{"formula": "Ta2Ni3", "sg": "P4/nmm", "xc": "rSCAN", "remark": "doubtful: it includes the strain energy of another functional's geometry", "ΔH_f [eV per atom]": -0.3}
{"formula": "AuInGeSe4", "sg": "I-4", "xc": "WC", "ΔH_f [eV per atom]": -0.2}
{"formula": "Sr2Rh2Fe", "sg": "Immm", "xc": "PET-OMat-S (machine-learned potential)", "remark": "not the ground state", "ΔH_f [eV per atom]": -0.1}
{"formula": "HgZrF6", "sg": "P-31c", "xc": "r²SCAN", "ΔH_f [eV per atom]": -3.1}
{"formula": "Ba4PtNi", "sg": "C2/m", "xc": "r²SCAN", "ΔH_f [eV per atom]": -0.3}
{"formula": "Zr4C2SbS", "sg": "P-6m2", "xc": "vdW-DF", "ΔH_f [eV per atom]": -1.2}
{"formula": "Fe3Se", "sg": "Cmcm", "xc": "r²SCAN", "ΔH_f [eV per atom]": 0.1}
{"formula": "Lu2ZnGe2", "sg": "Immm", "xc": "MACE-MPA-0 (machine-learned potential)", "ΔH_f [eV per atom]": -0.6}